Computed values

crystal & symmetry & theory & result & experimental value \\
\hline
β-Ta & P42/mnm & DFT-r2SCAN & density 16.30 g/cm³; energy above competing phases -10 meV/atom; cohesive energy 7.97 eV/atom; states at Fermi level 0.69 per eV per atom & density = 16.326 g/cm³ (β); Ta (Im-3m): cohesive energy = 185 kcal/mol (heat of atomization) \\
SrIrGe3 & I4mm & DFT-r2SCAN & density 8.16 g/cm³; energy above competing phases -44 meV/atom; cohesive energy 4.69 eV/atom; states at Fermi level 0.32 per eV per atom & - \\
RbCdGeAs2 & P-1 & r²SCAN+rVV10 & density 5.12 g/cm³; energy above competing phases -31 meV/atom; cohesive energy 2.87 eV/atom & - \\
Au8Zn2Sb & R-3c & DFT-r2SCAN & density 15.49 g/cm³; energy above competing phases 65 meV/atom; cohesive energy 3.01 eV/atom; states at Fermi level 0.24 per eV per atom & - \\